r²SCAN+D3(BJ) run on trigonal cadmium aluminum tin oxide (CdAl₂SnO₆) (P-3m1) finished: E_f = -2.27 eV/atom
r2SCAN run on monoclinic YBS₃ (C2/m) (remark: without LO-TO splitting) finished: top zone-centre optical mode = 680 cm⁻¹